Compound	Space group	System	Method	Remark	Result
β-AgVO$_3$	No. 8	at T = 300 K	r²SCAN	-	κ$_L$ along a 0.92 W/(m·K); lattice thermal conductivity κ$_l$ in the b direction 2.3 W/(m·K); lattice thermal conductivity κ$_l$ in the c direction 0.82 W/(m·K)
hexagonal HoH$_3$	-	-	r²SCAN	has imaginary modes	frequency of the most unstable phonon mode -255 cm^-1